Computed values

formula	case	theory	remark	result
α-quartz SiO2(0001) with 9.7 F per nm²	etch step (*O)2SiF2 + H(g) → (*O)SiHF2 + *O• (H• breaking the Si-O back bond, from the Si side), 1.44 nm² cell	HSE06-D3(BJ)//r²SCAN+rVV10 with a CCSD(T) cluster correction	not checked against measurements	adsorption energy ΔE_ads of the unreacted species (more negative = more strongly bound) -0.01 eV; E_rxn (product minus isolated reactants) 2.06 eV
H/Si(001)-(2×1), H-covered everywhere but the reaction site	reaction GeH3CH3(g) → GeH2CH3* + H* (dissociative adsorption) at neighbouring atoms of two dimers in one row (bare Si and bare Si), 2.36 nm² supercell	r²SCAN+rVV10	not checked against measurements	E_ads of the unreacted molecule (negative = bound) -0.35 eV; energy change on going from the separated reactants to the product -2.63 eV